NaMn4O8 in C2/m, element: Na
functional: DFT-r2SCAN
mean binding energy of sodium in the compound: 3.40 eV/atom
average potential vs. Na metal for complete Na removal: 3.40 V
volume expansion on Na insertion, relative to the empty host: 4.6 %
decomposition energy after full sodium extraction (negative if stable): 133 meV atom⁻¹
mean Na extraction potential from full to zero Na content: 3.40 V

NaCu(SO4)F in C2/c
functional: DFT-r2SCAN
mean binding energy of sodium in the compound: 4.91 eV/atom
volume expansion on Na insertion, relative to the empty host: 15.9 %
average potential vs. Na metal for complete Na removal: 4.91 V
decomposition energy after full sodium extraction (negative if stable): 59 meV atom⁻¹
energy above hull after full Na removal: 59 meV atom⁻¹

NaMn3O6 in Cmcm, element: Na
functional: DFT-r2SCAN
mean binding energy of sodium in the compound: 3.14 eV/atom
average potential vs. Na metal for complete Na removal: 3.14 V
volume expansion on Na insertion, relative to the empty host: 11.1 %
decomposition energy after full sodium extraction (negative if stable): 79 meV atom⁻¹
mean Na extraction potential from full to zero Na content: 3.14 V

Na2Mn(SO4)F2 in P-1, element: Na
functional: DFT-r2SCAN
mean binding energy of sodium in the compound: 3.91 eV/atom
average potential vs. Na metal for complete Na removal: 3.91 V
volume expansion on Na insertion, relative to the empty host: 29.4 %
decomposition energy after full sodium extraction (negative if stable): 20 meV atom⁻¹
energy per unit mass of cathode active material vs. Na: 893 Wh/kg